Calculated properties

We ran r2SCAN + SOC on Chevrel-phase ThMo6S8 and found that its energy separation of the spin-split valence bands is 0.00 meV, its valence-band spin-splitting constant is 0.00 eV Å, its SOC-induced conduction-band spin splitting is 0.00 meV and its spin-splitting coefficient αCB is 0.00 eV Å.